Computed values

Formula & Symmetry & Method & Remark & Result \\
\hline
YGeTe$_3$ & R$\bar{3}$, no. 148 & r²SCAN+D4 & or more & effective electron mass m$_n$* in the direction of largest mass 50 m₀ \\
MnMg$_3$Ba$_2$Sb$_4$ & P3m1, no. 156 & r²SCAN+rVV10 & or more & effective electron mass m$_n$* in the direction of largest mass 50 m₀ \\
La$_2$GeI$_2$ & R$\bar{3}$m, no. 166 & r²SCAN & or more & effective electron mass m$_n$* in the direction of largest mass 50 m₀ \\
MoTh$_3$Y$_2$O$_{12}$ & P4/nbm, no. 125 & r²SCAN & or more & effective electron mass m$_n$* in the direction of largest mass 50 m₀; hole effective mass in the heaviest direction 50 m₀ \\
Sc$_2$O$_2$ICl & Pmm2, no. 25 & r²SCAN+D4 & or more & effective electron mass m$_n$* in the direction of largest mass 50 m₀; hole effective mass in the heaviest direction 50 m₀ \\
GaFeLi$_2$Te$_4$ & P$\bar{4}$m2, no. 115 & r²SCAN+rVV10 & or more & effective electron mass m$_n$* in the direction of largest mass 50 m₀ \\
HfZrSeS5 & Pm & r²SCAN+rVV10 & or more & effective electron mass m$_n$* in the direction of largest mass 50 m₀ \\
Tl2FeBrF4 & P4/mmm & r²SCAN & or more & effective electron mass m$_n$* in the direction of largest mass 50 m₀; hole effective mass in the heaviest direction 50 m₀ \\
ordered MnI$_{1.5}$Br$_{0.5}$ & P3m1, no. 156 & r²SCAN+rVV10 & or more & effective electron mass m$_n$* in the direction of largest mass 50 m₀; hole effective mass in the heaviest direction 50 m₀ \\
CrCsI$_3$ & C2/c, no. 15 & r²SCAN+rVV10 & or more & effective electron mass m$_n$* in the direction of largest mass 50 m₀ \\
YOBr & R-3m & r²SCAN & or more & effective electron mass m$_n$* in the direction of largest mass 50 m₀ \\
alpha-ZrNBr & - & r²SCAN+D4 & or more & effective electron mass m$_n$* in the direction of largest mass 50 m₀ \\